DFT results

Ag3AuZn in P1
functional: AM05
calculated VBM–CBM gap: 0.00 eV

TaCoNiGa in F-43m
functional: HSE06
calculated VBM–CBM gap: 0.00 eV